Computed values

With HSE06@PBE, we obtain for Hf2GeSiO8 in I-4 a calculated smallest direct gap of 6.538 eV. Calculations on ZnCa2O2Cl2 in I4/mmm (P = 5 GPa) with r2SCAN yield a volume of 15.4 Å³/atom. Calculations on HfZr3S8 in I-42m with PBEsol yield a hole mass (harmonic mean over directions) of 0.406 m_e. Calculations on orthorhombic LaInO3 in Pnma (+0.75% uniaxial strain along [010]) with PBE yield a longest distance from O to its first shell of neighbours of 2.495 Å and a mean transverse strain of -0.228 %. Calculations on La2Sn in P63/mmc with PET-OMat-S (machine-learned potential) yield an energy of formation of -0.64 eV/atom. With Tersoff (force field), we obtain for GeSi5 in P3m1 ((0001) in-plane biaxial strain of +2.25%) (remark: without LO-TO splitting) a top optical phonon of 511 cm-1. Calculations on NaScMn4As4 in C2/m (-1% biaxial strain in the (010) plane) with PBEsol yield a lattice constant a of 11.24 Å, a lattice constant b of 3.884 Å, a lattice constant c of 7.477 Å, a density of 6.338 g/cm³, a mean distance to the nearest neighbour of 2.459 Å and a shortest distance from As to its first shell of neighbours of 2.328 Å. With PBEsol, we obtain for MnAu in P4/nmm (remark: not the ground state) a volume of 15.4 Å³/atom. Calculations on Zn7S4Se3 in R3m ((0001) in-plane biaxial strain of +0.8%) with Stillinger-Weber (force field) yield a volume of 21.3 Å³/atom. Calculations on WSiC2 in P6_3mc with MACE-MPA-0 (machine-learned potential) yield a shear modulus (Hill average) of 99.14 GPa, a Young's modulus (Hill average) of 253.5 GPa, an elastic constant C11 of 331.2 GPa, an elastic constant C12 of 92.55 GPa, an elastic constant C13 of 128.6 GPa and an elastic constant C33 of 362.6 GPa. Calculations on A15 PtNb3 in Pm-3n (P = 8 GPa) with PBE yield a lowest optical phonon at the zone centre (negative if imaginary) of 72.07 cm⁻¹. Calculations on MoAg in Pmma with PBEsol yield a density of states within about 0.2 eV of the Fermi level of 0.823 states/eV per atom, a mean Fermi velocity of 3.870 10⁵ m/s, a Drude plasma energy (mean over directions) of 5.342 eV and a resistivity times mean free path, ρλ (mean over directions) of 8.327 10⁻¹⁶ Ω m².